Computed values

Q: What does r2SCAN on HSE06 geometries give for the vacancy–zinc complex (V_Si–Zn_Si) in diamond cubic Si (charge -1, spin 1/2, about Cs symmetry, nucleus: Si with 3 Si at 2.35 to 2.39 Å and 1 Zn at 2.73 Å, 5.51 Å from the atom with the most spin) (remark: the isotropic part lacks core polarization)?
A: The isotropic ²⁹Si hyperfine coupling a is -237 MHz and the axial ²⁹Si hyperfine coupling b (A∥ = a + 2b) is -19.1 MHz.